Simulation summary

Within LAK with a full core hole on r2SCAN geometries, an O atom (neighbours Ga at 1.80 Å (which has 4 O), Ga at 1.88 Å (5 O), In at 2.05 Å (6 O)) in amorphous InGaZnO4 (cooled at 270 K/ps) (defect-free, quenched sample 4, 1 eV broadening, energy scale calibrated to ZnO's measured peak) (remark: such values missed their lab check; a learned potential made the glass) is found to have an onset of the O K-edge absorption (where the cross-section reaches 0.25 Mb) of 532.74 eV, a centroid of the O K-edge absorption (over 528 to 548 eV) of 538.92 eV, a peak energy of the O K-edge absorption (1st of 4 peaks) of 535.4 eV, a peak energy of the O K-edge absorption (2nd of 4 peaks) of 538.9 eV, a peak energy of the O K-edge absorption (3rd of 4 peaks) of 542.8 eV and a peak energy of the O K-edge absorption (4th of 4 peaks) of 546.9 eV.